According to r²SCAN+D3(BJ), Ba3BPO3 (P63/mmc) has a mean electronic relative permittivity of 4.707 and a long-wavelength refractive index (mean over directions) of 2.169.
According to PBEsol, BaAlGaSiSe6 (P1) has a mean electronic relative permittivity of 6.912 and a long-wavelength refractive index (mean over directions) of 2.629.
According to r²SCAN+D3(BJ), triclinic LiC2HO2 (P-1, No. 2) has a mean electronic relative permittivity of 2.656 and a long-wavelength refractive index (mean over directions) of 1.630.
According to r²SCAN+D4, rhombohedral ordered CaHg0.5Zn0.5Te2 (R3m, No. 160) (remark: doubtful) has a mean electronic relative permittivity of 6.582 and a long-wavelength refractive index (mean over directions) of 2.566.
According to PBEsol, triclinic Cs2KLa3Se3Te3 (P1, No. 1) has a mean electronic relative permittivity of 5.916 and a long-wavelength refractive index (mean over directions) of 2.432.
According to PBEsol, MgCdZn4Te6 (Pmm2) (remark: doubtful) has a mean electronic relative permittivity of 8.370, a mean lattice thermal conductivity at 300 K of 6.563 W/(m K), a mean lattice thermal conductivity at 300 K with a single isotope of each element of 6.727 W/(m K) and a long-wavelength refractive index (mean over directions) of 2.893.
At the AK13 level, tetragonal AlAu2BSe4 (I-4, No. 82) (remark: doubtful) shows a mean electronic relative permittivity of 8.538 and a long-wavelength refractive index (mean over directions) of 2.922.
At the PBEsol+D3(BJ) level, B1 CaO shows a mean electronic relative permittivity of 3.887, a long-wavelength refractive index (mean over directions) of 1.972 and a birefringence (extraordinary less ordinary index) of 0.000. When CaO (Fm-3m) is measured, the electronic permittivity is 3.28 (NaCl type) and the refractive index is 1.83 (cubic, at 589 nm, light microscopy).
According to PBEsol, monoclinic ordered Cs0.5Rb0.5KAuSb (Pm, No. 6) (-1.5% biaxial strain in the (001) plane, other dimensions held) (remark: doubtful) has a mean electronic relative permittivity of 7.819 and a long-wavelength refractive index (mean over directions) of 2.796.
At the PBEsol level, tetragonal Cs2HgSe4Sn (I-4, No. 82) (remark: doubtful) shows a mean electronic relative permittivity of 6.403 and a long-wavelength refractive index (mean over directions) of 2.530.
According to LDA, tetragonal AsBr2ISr3 (P4/mmm, No. 123) (remark: doubtful) has a mean electronic relative permittivity of 5.305 and a long-wavelength refractive index (mean over directions) of 2.303.
At the r2SCAN level, triclinic CdMg3Se6Zn2 (P1, No. 1) shows a mean electronic relative permittivity of 5.197 and a long-wavelength refractive index (mean over directions) of 2.280.
At the HLE16 level, orthorhombic HfO2 (Pbcn, No. 60) shows a mean electronic relative permittivity of 4.416 and a long-wavelength refractive index (mean over directions) of 2.102. As measured, HfO2 (phase not stated) has an electronic permittivity of 4 (refractive index squared) and a refractive index of 1.95 (infrared).
According to PBEsol, rhombohedral AsB2BaBiO7 (R3, No. 146) has a mean electronic relative permittivity of 4.055, a long-wavelength refractive index (mean over directions) of 2.014 and a birefringence (extraordinary less ordinary index) of -0.196.
According to r²SCAN+D3(BJ)-ATM, monoclinic O4ScY (Cm, No. 8) (-1% biaxial strain in the (010) plane) has a mean electronic relative permittivity of 4.204 and a long-wavelength refractive index (mean over directions) of 2.050.
According to PBEsol, monoclinic BeHgS2 (Cm, No. 8) (+1.5% biaxial strain in the (001) plane, other dimensions held) (remark: doubtful) has a mean electronic relative permittivity of 7.560 and a long-wavelength refractive index (mean over directions) of 2.749.
According to r2SCAN, monoclinic ordered Mg0.25Zn0.75Se0.5Te0.5 (C2, No. 5) has a mean electronic relative permittivity of 6.461 and a long-wavelength refractive index (mean over directions) of 2.542.
According to r2SCAN, orthorhombic HfNO2Y (I212121, No. 24) has a mean electronic relative permittivity of 5.401 and a long-wavelength refractive index (mean over directions) of 2.324.
According to LDA, cubic ordered Ge2.5Si0.5N4 (F-43m, No. 216) has a mean electronic relative permittivity of 6.485, a long-wavelength refractive index (mean over directions) of 2.547 and a birefringence (extraordinary less ordinary index) of 0.000.
At the r2SCAN level, KInMo2O8 (P-3m1) shows a mean electronic relative permittivity of 2.949 and a long-wavelength refractive index (mean over directions) of 1.717.
According to PBEsol, tetragonal GaIn5P6 (P-4m2, No. 115) (remark: doubtful) has a mean electronic relative permittivity of 11.46, a mean lattice thermal conductivity at 300 K of 33.46 W/(m K), a lattice thermal conductivity across the c axis at 300 K of 36.43 W/(m K), a lattice thermal conductivity along the c axis at 300 K of 27.52 W/(m K), a mean lattice thermal conductivity at 300 K with a single isotope of each element of 33.92 W/(m K) and a long-wavelength refractive index (mean over directions) of 3.385.
At the PBEsol level, monoclinic CsF4O2OsRb (Cm, No. 8) (+3% biaxial strain in the (001) plane, other dimensions held) (remark: doubtful) shows a mean electronic relative permittivity of 2.589 and a long-wavelength refractive index (mean over directions) of 1.609.
At the PBEsol level, tetragonal AuBr6Cs2Cu (I4/mmm, No. 139) (remark: doubtful) shows a mean electronic relative permittivity of 13.06 and a long-wavelength refractive index (mean over directions) of 3.614.
At the PBEsol level, trigonal AlO3Si (P-31m, No. 162) shows a mean electronic relative permittivity of 3.154, a long-wavelength refractive index (mean over directions) of 1.776 and a birefringence (extraordinary less ordinary index) of 0.024.